Computed values

According to RPBE, the (101)[010] symmetric tilt grain boundary in C11b WSi2 (uniaxial tensile strain along the GB normal, no Poisson contraction, 0 K, 24-site bicrystal, narrowest width 3.2 Å, GB separation 12 Å, cutoff energy 450 eV) (remark: not checked against measurements; usually a few % past an instability) has an ideal tensile strength (the highest normal stress) of 34.8 GPa.
At the r2SCAN level, an ordered alloy formed by replacing 1 out of every 4 Al atoms with Y in aluminium nitride (space group #186) (wurtzite-type, uncharged Al3YN4 cell in space group P3m1 with full (0001) monolayers of Y, [0001] tensile loading with all other stresses relaxed to zero) (remark: not checked against measurements; earlier instabilities weren't tested) shows an ideal tensile strength (first peak of the true stress) of 31.7 GPa, an engineering tensile strain at the peak stress of 15 % and a change in the ideal tensile strength from the pure host's of -25.8 %.
According to r2SCAN, cubic molybdenum (space group #229) (under uniaxial tension along [110], all other stress components relaxed) (remark: this method missed its lab check; in r2SCAN an instability sets in before the peak) has an ideal tensile strength (first peak of the true stress) of 43.9 GPa and a ratio of the ideal strength to the Young's modulus of 0.149.
At the PBEsol level, Bi substituting for Al at the Σ7 (321)[-111] symmetric tilt grain boundary in fcc Al (one Bi atom per 0.30 nm² of boundary, pulled along its normal at 0 K with the lateral lattice held, 52-site bicrystal 4.9 Å across at its narrowest with boundaries 14 Å apart) (remark: not checked against measurements; a rearranged structure's, as it gave way in part first, so it may depend much on the loading steps; usually a few % past an instability) shows an ideal tensile strength (the highest normal stress) of 8.1 GPa.
At the r2SCAN level, cubic gold (space group #225) (under uniaxial tension along [110], all other stress components relaxed) (remark: this method missed its lab check; so low a stress is rough, and there may be a later peak) shows an ideal tensile strength (first peak of the true stress) of 0.98 GPa and a ratio of the ideal strength to the Young's modulus of 0.019.
According to HSE06 on r2SCAN geometries, Ge (space group Fd-3m) (under a constant hydrostatic pressure of 8 GPa, in tension along [111], other stresses relaxed, stress and strain counted from the hydrostatic state) (remark: not checked against measurements; a rough estimate, from a coarse k-mesh) has an ideal tensile strength (estimated at r2SCAN's peak strain) of 23.7 GPa.
At the RPBE level, tetragonal barium metatitanate (space group #99) (tetragonal perovskite structure, in tension along [001], other stresses relaxed) (remark: the same calculation in r2SCAN missed its lab check; in r2SCAN the structure is unstable, or nearly so, even before it's strained; another distortion may set in much earlier; the functionals may not fail in the same way; earlier instabilities weren't tested) shows an ideal tensile strength (first peak of the true stress) of 12.0 GPa.
At the HSE06 on r2SCAN geometries level, cubic elemental silicon (space group #227) (under uniaxial tension along [100], all other stress components relaxed) (remark: the same calculation in r2SCAN missed its lab check; a rough estimate, from a coarse k-mesh) shows an ideal tensile strength (estimated at r2SCAN's peak strain) of 31.1 GPa.
At the RPBE level, cubic indium monoantimonide (space group #216) (under uniaxial tension along [100], all other stress components relaxed) (remark: the same calculation in r2SCAN missed its lab check) shows an ideal tensile strength (first peak of the true stress) of 7.85 GPa.
At the RPBE level, SiO2 (space group P3121) (α-quartz structure, in tension along [10-11], other stresses relaxed) (remark: the same calculation in r2SCAN missed its lab check; the indices depend on the axes' setting, which may be turned 180° about c from the usual one) shows an ideal tensile strength (first peak of the true stress) of 42.2 GPa.
According to r2SCAN, the Σ3 (111)[1-10] symmetric tilt grain boundary in fcc Cu (uniaxial tensile strain along the GB normal, no Poisson contraction, 0 K, 12-site bicrystal, narrowest width 2.5 Å, GB separation 12 Å, cutoff energy 450 eV) (remark: not checked against measurements; usually a few % past an instability) has an ideal tensile strength (the highest normal stress) of 24.7 GPa.
According to r2SCAN, cubic wolfram (space group #229) (constant hydrostatic P = 8 GPa, tension ∥ [100], other σ_ij relaxed, σ and ε referenced to the state under P alone) (remark: not checked against measurements) has an ideal tensile strength (first peak of the true stress) of 34.6 GPa and an engineering tensile strain at the peak stress of 15 %.